{"formula": "AsB2P", "sg": "P3m1", "case": "(10-10) face", "xc": "DFT-r2SCAN", "surface energy per unit area [J m-2]": 1.35}
{"formula": "ThNi3", "sg": "R-3m", "case": "(01-18) surface, no spin", "xc": "r2SCAN+rVV10", "surface energy per unit area [J m-2]": 2.01}
{"formula": "Al2O5Sr2", "sg": "Ima2", "case": "(310) face", "xc": "DFT-r2SCAN", "remark": "may be polar", "surface energy per unit area [J m-2]": 1.87}
{"formula": "BCaNi4", "sg": "P6/mmm", "case": "(0001) face, without spin polarization", "xc": "DFT-r2SCAN", "surface energy per unit area [J m-2]": 1.91}
{"formula": "Ag4O4STe", "sg": "P2_13", "case": "(111) face", "xc": "DFT-r2SCAN", "remark": "may be polar", "surface energy per unit area [J m-2]": 0.50}
{"formula": "AsCuMg", "sg": "P4/nmm", "case": "(113) face", "xc": "DFT-r2SCAN", "surface energy per unit area [J m-2]": 0.76}
{"formula": "GeOsRu3Si3", "sg": "P2_1", "case": "(001) face", "xc": "DFT-r2SCAN", "remark": "may be polar", "surface energy per unit area [J m-2]": 2.14}
{"formula": "GeSi", "sg": "Pnma", "case": "(112) surface", "xc": "r2SCAN+rVV10", "surface energy per unit area [J m-2]": 1.39}
{"formula": "CLiSc", "sg": "F-43m", "case": "(111) face", "xc": "DFT-r2SCAN", "remark": "may be polar", "surface energy per unit area [J m-2]": 1.51}
{"formula": "N17Ti16", "sg": "P-1", "case": "(100) face", "xc": "r2SCAN+rVV10", "surface energy per unit area [J m-2]": 2.10}
{"formula": "barium aluminum tantalate", "sg": "Fm-3m", "case": "(211) face", "xc": "DFT-r2SCAN", "surface energy per unit area [J m-2]": 1.27}
{"formula": "zinc selenide", "case": "(100) face", "measured": "ZnSe (F-43m): surface energy = 0.6 J/m² ((110) face, fracture energy, fracture experiments)", "xc": "r2SCAN+rVV10", "surface energy per unit area [J m-2]": 0.73}
{"formula": "Be3CoTi4", "sg": "R-3m", "case": "(10-17) face", "xc": "DFT-r2SCAN", "surface energy per unit area [J m-2]": 2.54}
{"formula": "As4CdMgSn2", "sg": "I-4", "case": "(102) face", "xc": "DFT-r2SCAN", "surface energy per unit area [J m-2]": 0.64}
{"formula": "Ge3OSi", "sg": "P3", "case": "(11-22) face", "xc": "DFT-r2SCAN", "remark": "may be polar", "surface energy per unit area [J m-2]": 1.26}
{"formula": "Ni12P7Y2", "sg": "P-6", "case": "(10-10) face, without spin polarization", "xc": "r2SCAN+rVV10", "surface energy per unit area [J m-2]": 1.65}
{"formula": "AcC2Ni", "sg": "Amm2", "case": "(102) face, without spin polarization", "xc": "DFT-PBEsol", "surface energy per unit area [J m-2]": 1.15}
{"formula": "BReSi", "sg": "I4mm", "case": "(110) face", "xc": "DFT-r2SCAN", "surface energy per unit area [J m-2]": 2.62}
{"formula": "Tl4BrCl3", "sg": "Im-3m", "case": "(110) surface", "xc": "r2SCAN+rVV10", "surface energy per unit area [J m-2]": 0.29}
{"formula": "Ag3Hg2Sc", "sg": "P2_1/m", "case": "(301) face", "xc": "DFT-r2SCAN", "surface energy per unit area [J m-2]": 0.80}
{"formula": "Si2VZr2", "sg": "P4/mbm", "case": "(100) face", "xc": "DFT-r2SCAN", "surface energy per unit area [J m-2]": 2.13}
{"formula": "CuGaP4Si2", "sg": "I-42m", "case": "(110) face", "xc": "r2SCAN+rVV10", "remark": "may be polar", "surface energy per unit area [J m-2]": 1.17}
{"formula": "ThS2", "sg": "P63/mmc", "case": "(0001) surface", "xc": "r2SCAN+rVV10", "surface energy per unit area [J m-2]": 0.13}
{"formula": "tricalcium phosphate", "sg": "P2_1/c", "case": "(10-1) face", "xc": "DFT-r2SCAN", "surface energy per unit area [J m-2]": 0.66}